Computed values

optB88-vdW//rev-vdW-DF2 run on CH3CHC adsorbed on Ru(10-11) (remark: the same calculation in rev-vdW-DF2 missed its lab check) finished: formation energy (against CH4(g) and H2(g)) = 1.70 eV
rev-vdW-DF2 run on BHBr on Mo(321) (remark: this method missed its lab check; some starts fell apart, so it may be short-lived) finished: formation energy (against BH3(g), HBr(g) and H2(g)) = -2.97 eV
r2SCAN run on H_O (one H on an O site) in amorphous InGaZnO4, mean over sites, EF = E_CBM, vs. ½O2 and ½H2 (remark: a learned potential made the glass; not checked against measurements; some of its traps are shallow in r2SCAN, and may ionise in a larger cell) finished: formation energy (charge -1) = 5.07 eV